DFT results

CsSbF<sub>6</sub> in R-3; r2SCAN meta-GGA; elastic tensor component C<sub>15</sub>: -0.8 GPa
BaSrMgBi2 in Cmc21; r²SCAN shifted to the HSE06 gap with spin–orbit coupling; real part of the refractive index for E ∥ a at 589 nm: 3.97; RI at 589 nm (along b): 3.77; refractive index for 589 nm light polarised parallel to the c-axis: 4.05
Al<sub>2</sub>BaSe<sub>4</sub> in I422; r²SCAN+rVV10; volume per atom: 28.5 Å3/atom
Ga<sub>2</sub>Ag<sub>2</sub>Te<sub>3</sub>S in C2; r²SCAN+rVV10; bulk modulus B: 47.5 GPa
GaZn<sub>3</sub>Sr<sub>2</sub> in Cm; r2SCAN meta-GGA; mean Bader effective charge Q<sub>B</sub> of Sr: 1.32 e; mean Bader effective charge Q<sub>B</sub> of Zn: -0.59 e; mean Bader effective charge Q<sub>B</sub> of Ga: -0.85 e
In<sub>3</sub>ZrMg<sub>2</sub> in Cmmm; r2SCAN meta-GGA; enthalpy of formation: -0.29 eV per atom
CoNi2 in Pm; r2SCAN meta-GGA; net spin moment: 1.11 Bohr magnetons per atom
C16H18N2O in P-1; r²SCAN+rVV10; bandgap pressure coefficient α<sub>P</sub>: -137 meV/GPa; theoretical band-gap deformation potential dE_g/d ln V: 1.32 eV; theoretical rate of change of the minimum vertical gap with the natural logarithm of volume: 1.32 eV; bulk modulus B: 9.6 GPa
VCsP<sub>2</sub>S<sub>7</sub> in C2; r2SCAN meta-GGA; average volume of cesium atoms by Bader partitioning: 39.1 Å³; average volume of vanadium atoms by Bader partitioning: 10.0 Å³; average volume of phosphorus atoms by Bader partitioning: 10.3 Å³; average volume of sulfur atoms by Bader partitioning: 30.5 Å³
CsAuTe3 in C2/c; r²SCAN+rVV10; elastic tensor component C<sub>44</sub>: 5.1 GPa; elastic tensor component C<sub>55</sub>: 13.2 GPa; elastic tensor component C<sub>66</sub>: 10.1 GPa; elastic tensor component C<sub>15</sub>: -5.9 GPa; elastic tensor component C<sub>25</sub>: 4.3 GPa; elastic tensor component C<sub>35</sub>: -7.9 GPa
monoclinic C5H5AgN2O2 in P2_1/c; r²SCAN+rVV10; B/G ratio: 2.67; longitudinal speed of sound: 4.08 km/s; S-wave velocity V<sub>S</sub>: 2.04 km/s; mean sound speed: 2.29 km/s; Debye temperature T<sub>D</sub>: 322 K; lower limit of lattice thermal conductivity: 1.0 W m-1 K-1
CsEuBr3 in Pnma; r²SCAN+rVV10; bandgap pressure coefficient α<sub>P</sub>: 63.9 meV/GPa; theoretical band-gap deformation potential dE_g/d ln V: -1.24 eV; theoretical rate of change of the minimum vertical gap with the natural logarithm of volume: -1.24 eV; logarithmic derivative of the magnetic moment with respect to volume: 0.00; bulk modulus B: 19.4 GPa
AlCo<sub>2</sub>Nb<sub>2</sub>Sb in I-42d; r2SCAN meta-GGA; average volume of niobium atoms by Bader partitioning: 15.4 Å³; average volume of cobalt atoms by Bader partitioning: 18.8 Å³; average volume of aluminum atoms by Bader partitioning: 8.3 Å³; average volume of antimony atoms by Bader partitioning: 22.3 Å³
SbAs<sub>2</sub> in C2/m; r²SCAN+rVV10; As 4p orbital occupancy per atom: 3.2; centroid of the occupied As 4p PDOS (E<sub>F</sub> = 0): -3.26 eV
W<sub>3</sub>TiN<sub>4</sub> in Pm-3m; r2SCAN meta-GGA (remark: elastically unstable); density: 13.6 g/cm^3
LaTlLi<sub>2</sub>Br<sub>6</sub> in R3; r²SCAN shifted to the HSE06 gap with spin–orbit coupling; static refractive index n(0): 1.90; optical permittivity ε<sub>opt</sub>: 3.62; index of refraction at 589 nm: 1.95; optical birefringence (λ → ∞): 0.036; refractive-index anisotropy at 589 nm: 0.040; Abbe number: 28